First-principles data

We ran PET-MAD-S 1.6 (machine-learned potential) on Pb incorporated on the Ga sublattice (PbGa) in rhombohedral Nb2GaC (R-3m) (site fraction 1/7) and found that its substitution energy E_sub is 1.09 eV.